Simulation summary

When the reaction Zr-O + NH3 → Zr-NH2 + H-O of one molecule with one Zr-O bond in amorphous phase of ZrSiO$_4$ (at one 1.99 Å bond picked as typical, with the attacked Zr bonded to 6 O, and the leaving O to 3 Zr at angles of 107° and 119° to the bond, at the transition state) is calculated with r2SCAN+rVV10 (remark: a learned potential made the glass; other bonds change too; the attacked bond doesn't fully break), the Bader atomic charge Q of the attacked zirconium centre is 2.63 e, the Bader charge of the leaving oxygen is -1.34 e, the Bader charge q of the N from the incoming molecule is -1.45 e and the AIM charge on the hydrogen atom being transferred is 0.58 e.